| Formula | Symmetry | Case | Theory | Remark | Result |
|---|---|---|---|---|---|
| LiGaSi2O6 | C2/c | Al on Si's site, in the growth that favours it most | r²SCAN with HSE06 band edges | The perfect crystal gains by a distortion that a defect or a carrier set off in another calculation, so it is probably unstable at 0 K, and these numbers are for the undistorted form | formation energy ΔE$_{f}$ with the Fermi level at the center of the bandgap 0.68 eV |
| BiTeBr on phosphorene | - | - | r²SCAN+rVV10 | unreliable, as it has next to no gap | interfacial dipole step ΔV -0.009 eV |
| TlHg$_{2}$PdBr$_{8}$ | P-1 | - | r²SCAN+rVV10 shifted to the HSE06 gap | - | direct absorption coefficient at 589 nm 5.1 per μm |
| NaCdAuTe$_{2}$ | Pccm | 197Au Mössbauer spectroscopy | r²SCAN+rVV10 | - | quadrupole splitting (QS) at the Au site -5.37 mm/s; V$_{zz}$(Au) -50.6 ×10²¹ V/m²; (V$_{xx}$ − V$_{yy}$)/V$_{zz}$ at the Au site 0.02 |
| CmFePO | P4/nmm | - | r²SCAN | - | (V$_{xx}$ − V$_{yy}$)/V$_{zz}$ at the Fe site 0.30; (V$_{xx}$ − V$_{yy}$)/V$_{zz}$ at the P site 0.39 |
| CrAuAl$_{2}$ | P4/mmm | - | r²SCAN | - | V$_{zz}$(Au) 16.2 ×10²¹ V/m²; (V$_{xx}$ − V$_{yy}$)/V$_{zz}$ at the Au site 0.11 |
| wakefieldite (YVO$_{4}$) | - | vanadium interstitial | DD-RSH-CAM | further charges may be stable | (4+/3+) defect level above the top of the valence band 1.41 eV; (3+/+) defect level above the top of the valence band 3.11 eV |
| VCo2Pt6 | Fmmm | - | r²SCAN + SOC | - | cobalt orbital moment m$_{orb}$ for S ∥ c 0.015 μB; orbital contribution to the Co magnetic moment with spins oriented along the a axis 0.018 μB |
| Te-I | - | $\mathrm{Te_{i}}$ | HSE06 | - | (2+/0) defect level above the top of the valence band 0.11 eV; (2+/0) defect level below the bottom of the conduction band 0.49 eV |
| LaZrTiIr$_{2}$ | I-4m2 | 193Ir Mössbauer spectroscopy | r²SCAN | - | quadrupole splitting (QS) at the Ir site -3.49 mm/s; V$_{zz}$(Ir) -22.4 ×10²¹ V/m²; (V$_{xx}$ − V$_{yy}$)/V$_{zz}$ at the Ir site 0.24 |
| AcNiIrO6 | P312 | - | r²SCAN+U | - | enthalpy of formation -1.73 eV per atom |
| CoP$_{2}$O$_{6}$ | C2/c | T = 300 K | r²SCAN+U | - | phonon frequency below which 90% of the heat is carried for a grain size of 100 nm 218 cm⁻¹ |
| zinc-blende GeSi | - | $\mathrm{Ru_{Si}}$ | HSE06 | further charges may be stable | (0/-) defect level above the top of the valence band 0.95 eV; (0/-) defect level below the bottom of the conduction band 0.15 eV |
| YAuGeTe$_{3}$ | Cmcm | 197Au Mössbauer spectroscopy | r²SCAN+rVV10 | - | quadrupole splitting (QS) at the Au site -0.32 mm/s; V$_{zz}$(Au) -2.87 ×10²¹ V/m²; (V$_{xx}$ − V$_{yy}$)/V$_{zz}$ at the Au site 0.63 |
| C15 HfV2 | Fd-3m | - | PBE0 | - | enthalpy of formation -0.14 eV per atom |
| SrMg$_{2}$PtAu | I4mm | - | r²SCAN | - | abs(C$_{Q}$) for Au 350 MHz; max. NQR freq. (Au) 175 MHz |